{"formula": "Na4AsBr", "sg": "I4/mmm", "case": "-2% equibiaxial strain in (001)", "xc": "PET-OMAD-S (machine-learned potential)", "remark": "without LO-TO splitting", "highest Γ-point phonon frequency [cm⁻¹]": 213}
{"formula": "SnSe", "case": "nanosheet", "xc": "DFT (LDA)", "CBM depth below vacuum [eV]": 3.78}
{"formula": "TiNbSi4", "sg": "Amm2", "xc": "DFT-PBE", "distance from silicon to the furthest atom in its first coordination sphere [Å]": 2.812}
{"formula": "ordered AlP0.5As0.5", "sg": "R3m", "xc": "DFT-PBE", "electron effective mass [m_e]": 0.33}
{"formula": "Ti3N2O3", "sg": "Cm", "case": "+1% equibiaxial strain in (010)", "xc": "DFT-PBE", "harmonic mean of the directional hole effective masses [m_e]": 0.995, "strain-induced change in total energy [meV atom⁻¹]": 1.790, "mean in-plane stress σ∥ (positive = tensile) [GPa]": 2.647}
{"formula": "RhCo2Pt3", "sg": "P4/mmm", "case": "[100] axis strained uniaxially by +1%", "xc": "DFT-PBE", "magnetization M [μ_B/atom]": 0.80}
{"formula": "PrMn3As2", "sg": "P6/mmm", "xc": "DFT-PBE", "unit-cell edge length a [Å]": 5.444, "c [Å]": 3.833}
{"formula": "ordered CoGe0.5Si0.5", "sg": "Pmma", "xc": "DFT-PBE", "volume [Å^3/atom]": 12.2}
{"formula": "CaF2-type NiSi2", "case": "external pressure of 9 GPa", "xc": "DFT-PBEsol", "electronic density of states near the Fermi level (within about 0.2 eV) [states/eV per atom]": 0.290, "Fermi velocity averaged over the Fermi surface [10⁵ m/s]": 6.326}
{"formula": "ordered Sn0.5Si0.5O2", "sg": "Pnc2", "case": "applied [001]–[010] shear of +3.38%", "xc": "PBE0", "calculated direct band gap [eV]": 4.647}
{"formula": "TaIrO4", "sg": "Cmmm", "xc": "DFT-PBE", "ΔHf [eV atom⁻¹]": -1.77}
{"formula": "InGaAl2P4", "sg": "P-4m2", "xc": "DFT-r2SCAN", "elastic Debye temperature θD [K]": 440.2}
{"formula": "Ba2NbSnO6", "sg": "P4/mmm", "xc": "MACE-MPA-0 (machine-learned potential)", "stiffness matrix element C44 [GPa]": 70.06}
{"formula": "ordered Na0.75Li0.25S", "sg": "P-3m1", "case": "-2.4% equibiaxial strain in (0001)", "xc": "DFT-PBEsol", "calculated direct band gap [eV]": 1.160}
{"formula": "GeGaSbTe4", "case": "nanosheet", "xc": "DFT-PBE", "unit-cell edge length a [Å]": 4.201, "mean nearest-neighbor separation [Å]": 2.917, "thickness t measured between outermost atomic centres [Å]": 10.52, "smallest first-neighbour distance of gallium [Å]": 2.769, "distance from gallium to the furthest atom in its first coordination sphere [Å]": 3.113}
{"formula": "ordered W0.5Mo0.5Te2", "sg": "P-6m2", "xc": "rev-vdW-DF2", "calculated Eg [eV]": 0.75}
{"formula": "ScAgS2", "sg": "R3m", "xc": "DFT-PBEsol", "volume [Å^3/atom]": 20.0}
{"formula": "PbAl2HfO6", "sg": "Imm2", "xc": "SCAN", "calculated direct band gap [eV]": 3.750}
{"formula": "LuGa2AlO6", "sg": "R3", "xc": "DFT-PBE", "density [g/cm^3]": 6.923, "mean nearest-neighbor separation [Å]": 1.950, "unit-cell edge length a [Å]": 5.135, "c [Å]": 13.78, "avg. NN distance at the Lu site (6 neighbors) [Å]": 2.222}
{"formula": "Na4Mn4PAs3", "sg": "P4mm", "case": "+1.6% biaxial strain in the (100) plane", "xc": "SevenNet-l3i5 (machine-learned potential)", "volume [Å^3/atom]": 19.0}
{"formula": "In4PAsSb2", "sg": "I-4", "xc": "MACE-MPA-0 (machine-learned potential)", "Voigt–Reuss–Hill shear modulus [GPa]": 18.44, "polycrystalline Young's modulus (Hill) [GPa]": 48.80, "stiffness matrix element C11 [GPa]": 60.42, "stiffness matrix element C12 [GPa]": 39.16, "stiffness matrix element C13 [GPa]": 38.79, "stiffness matrix element C33 [GPa]": 59.32}
{"formula": "B2 MgAg", "sg": "Pm-3m", "case": "-0.75% equibiaxial strain in (111)", "xc": "EAM (force field)", "strain-induced change in total energy [meV atom⁻¹]": 1.126, "mean in-plane stress σ∥ (positive = tensile) [GPa]": -1.238}
{"formula": "Zn2Al5", "sg": "C2/m", "xc": "MACE-MPA-0 (machine-learned potential)", "volume [Å^3/atom]": 16.2}
{"formula": "PdS", "sg": "P6_3/mmc", "xc": "LAK", "ΔHf [eV atom⁻¹]": -0.24, "observed": "PdS (P42/m): formation enthalpy = -0.389 eV/atom"}